Compound  Symmetry  Theory  Remark  ΔEf [eV/atom]
MgZn4Te5  I-4m2  r2SCAN+rVV10  -  -0.62
AgNiCu2  Pmm2, no. 25  hybrid DFT (HSE06)  doubtful: it includes the strain energy of another functional's geometry  0.17
Hf2MoAg  P4/mmm, no. 123  PET-MAD-S 1.6 (machine-learned potential)  -  -0.13
Cu2InGaTe4  I-42m, no. 121  DFT (LDA)  -  -0.13